Q: What does WC give for dhcp Al (remark: without LO-TO splitting)?
A: The highest phonon wavenumber at q = 0 (without LO–TO splitting) is 326 cm⁻¹.

Task: estimate the PET-OMat-S (machine-learned potential) result for InScN2 (R3m) (remark: without LO-TO splitting).
Answer: highest phonon wavenumber at q = 0 (without LO–TO splitting) 565 cm⁻¹

Q: What does PBEsol give for trigonal Zn2MgCd3O6 (P31m, no. 157) (-0.5% uniaxial strain along [11-20]) (remark: without LO-TO splitting)?
A: The highest phonon wavenumber at q = 0 (without LO–TO splitting) is 543 cm⁻¹.

Q: What does PET-OMat-S+D3(BJ) (machine-learned potential) give for rhombohedral ordered GaTe0.5Se0.5 (R3m, no. 160) (remark: without LO-TO splitting)?
A: The highest phonon wavenumber at q = 0 (without LO–TO splitting) is 285 cm⁻¹.

Q: What does PBEsol give for hexagonal Nb2TaCN2 (P-6m2, no. 187) (remark: without LO-TO splitting)?
A: The highest phonon wavenumber at q = 0 (without LO–TO splitting) is 675 cm⁻¹.

Q: What does PBEsol give for tetragonal ZrOS (P-4m2, no. 115) (remark: without LO-TO splitting)?
A: The highest phonon wavenumber at q = 0 (without LO–TO splitting) is 485 cm⁻¹.

Q: What does MACE-MPA-0 (machine-learned potential) give for tetragonal PdCoFe2 (P4mm, no. 99) (remark: without LO-TO splitting)?
A: The highest phonon wavenumber at q = 0 (without LO–TO splitting) is 251 cm⁻¹.

Q: What does PBE give for rhombohedral GeSi2N4 (R3m, no. 160) (-1.5% uniaxial strain along [0001]) (remark: without LO-TO splitting)?
A: The highest phonon wavenumber at q = 0 (without LO–TO splitting) is 925 cm⁻¹.

Task: estimate the MACE-MPA-0 (machine-learned potential) result for PdSb2 (Pa-3) (remark: without LO-TO splitting).
Answer: highest phonon wavenumber at q = 0 (without LO–TO splitting) 177 cm⁻¹

Task: estimate the PBEsol result for YPtBi (F-43m) (-4.5% biaxial strain in the (111) plane, other dimensions held) (remark: without LO-TO splitting).
Answer: highest phonon wavenumber at q = 0 (without LO–TO splitting) 197 cm⁻¹

Task: estimate the PET-OMat-S (machine-learned potential) result for GaAlBi2 (P3m1) (on the lattice of GaAlSb2) (remark: without LO-TO splitting).
Answer: highest phonon wavenumber at q = 0 (without LO–TO splitting) 309 cm⁻¹

Task: estimate the PET-MAD-S 1.6 (machine-learned potential) result for rock-salt AgF (Fm-3m, no. 225) (+2.4% uniaxial strain along [001], other dimensions held) (remark: without LO-TO splitting).
Answer: highest phonon wavenumber at q = 0 (without LO–TO splitting) 199 cm⁻¹
Experimentally, unstrained AgF (Fm-3m) has a zone-centre TO phonon of 176 cm⁻¹ (low temperature).

Q: What does LDA give for L10 FePt (P4/mmm) (+1% biaxial strain in the (001) plane) (remark: without LO-TO splitting)?
A: The highest phonon wavenumber at q = 0 (without LO–TO splitting) is 238 cm⁻¹.

Task: estimate the PET-MAD-S 1.6 (machine-learned potential) result for orthorhombic ordered Mg0.5Zn0.5O (Pmc21, no. 26) (+0.8% uniaxial strain along [100]) (remark: without LO-TO splitting).
Answer: highest phonon wavenumber at q = 0 (without LO–TO splitting) 559 cm⁻¹

Task: estimate the SevenNet-0 (machine-learned potential) result for MgTiB4 (Pmmm) (remark: without LO-TO splitting).
Answer: highest phonon wavenumber at q = 0 (without LO–TO splitting) 842 cm⁻¹

Q: What does PET-MAD-S 1.6 (machine-learned potential) give for orthorhombic AgK2SbS4 (Fddd, no. 70) (remark: without LO-TO splitting)?
A: The highest phonon wavenumber at q = 0 (without LO–TO splitting) is 385 cm⁻¹.

Task: estimate the PBEsol result for tetragonal ordered Hf0.5Zr0.5NF (P-4m2, no. 115) (+2% uniaxial strain along [110]) (remark: without LO-TO splitting).
Answer: highest phonon wavenumber at q = 0 (without LO–TO splitting) 650 cm⁻¹

Task: estimate the PBE result for L12 Ni3Ge (Pm-3m) (remark: without LO-TO splitting).
Answer: highest phonon wavenumber at q = 0 (without LO–TO splitting) 279 cm⁻¹

Q: What does MACE-MPA-0 (machine-learned potential) give for cubic LuGe2TaO6 (Fm-3m, no. 225) (remark: without LO-TO splitting)?
A: The highest phonon wavenumber at q = 0 (without LO–TO splitting) is 872 cm⁻¹.

Task: estimate the PW91 result for β-Sn (I41/amd) (-1% biaxial strain in the (001) plane) (remark: without LO-TO splitting).
Answer: highest phonon wavenumber at q = 0 (without LO–TO splitting) 129 cm⁻¹
In the lab, unstrained Sn (β-Sn, I41/amd) shows a highest zone-centre phonon of 132.5 cm⁻¹ (Γ5 mode, neutron scattering).

Q: What does r2SCAN give for Mg8S5Se3 (P3m1) (remark: without LO-TO splitting)?
A: The highest phonon wavenumber at q = 0 (without LO–TO splitting) is 415 cm⁻¹.

Q: What does PBE give for trigonal ordered ZnS0.5Se0.5 (P3m1, no. 156) (remark: without LO-TO splitting)?
A: The highest phonon wavenumber at q = 0 (without LO–TO splitting) is 315 cm⁻¹.

Task: estimate the Stillinger-Weber (force field) result for rhombohedral ordered Hg0.5Zn0.5Se (R3m, no. 160) (-1% biaxial strain in the (0001) plane) (remark: without LO-TO splitting).
Answer: highest phonon wavenumber at q = 0 (without LO–TO splitting) 320 cm⁻¹

Task: estimate the PET-OMat-S (machine-learned potential) result for trigonal NbSiC2 (P3m1, no. 156) (remark: without LO-TO splitting).
Answer: highest phonon wavenumber at q = 0 (without LO–TO splitting) 778 cm⁻¹